Simulation summary

1. Ta₂WVC₄ [Cmmm, No. 65]: LAK (remark: doubtful: it includes the strain energy of another functional's geometry) energy of formation -0.37 eV/atom
2. Pb₂AlNbO₆ [Fm3̄m, No. 225]: DFT (PBEsol) volume 12.0 Å³/atom
3. BaAu2Ga2 [I4/mmm], +2.25% uniaxial strain along [001]: HSE06 hybrid DFT (remark: without LO-TO splitting) top optical phonon 159 cm-1
4. BaMgSF₂ [P4mm, No. 99]: r2SCAN meta-GGA volume 18.4 Å³/atom
5. GaAl₅Sb₆ [C222, No. 21]: DFT (PBEsol) volume 29.2 Å³/atom
6. Ag₂ZnSiS₂Se₂ [Fmm2, No. 42], at the lattice parameters of Ag₂CdSiS₂Se₂: DD-RSH-CAM+SOC calculated smallest direct gap 1.849 eV
7. MgHgTe2 [Pmn21], at 4 GPa: DD-PBE0 calculated smallest direct gap 1.594 eV
8. Ag₂HgSnS₂TeSe [P1, No. 1]: TPSSh calculated band gap 0.38 eV
9. LiNbIrIn [F4̄3m, No. 216]: r2SCAN meta-GGA hole mass (harmonic mean over directions) 0.275 m_e
10. Hf₂W₃CN₄ [P3m1, No. 156]: DFT (PBEsol) lowest optical phonon at the zone centre (negative if imaginary) 73.17 cm⁻¹, resistivity from phonons at 300 K (in the basal plane) 30.62 μΩ cm, resistivity from phonons at 300 K (along c) 232.4 μΩ cm, electron-phonon coupling constant λ 0.437, electrons' mean free path at 300 K 4.543 nm
11. B19 MoRh, under +3% shear between [100] and [001]: HSE06 hybrid DFT density of states within about 0.2 eV of the Fermi level 0.563 states/eV per atom, mean Fermi velocity 6.431 10⁵ m/s, energy relative to the unstrained cell -1.025 meV/atom, shear stress 2.389 GPa
12. Na₂CdBr₄ [Cmmm, No. 65]: MACE-MPA-0 (machine-learned potential) (remark: without LO-TO splitting) top optical phonon 184 cm-1